First-principles data

rev-vdW-DF2 run on SiHCl2 on Ir(111) finished: d(Si_ads–Ir_surf), shortest = 2.29 Å, d(Cl_ads–Ir_surf), shortest = 2.50 Å, longest chlorine-silicon bond length in the adsorbate = 2.22 Å, Si-H bond length of the adsorbed species = 1.49 Å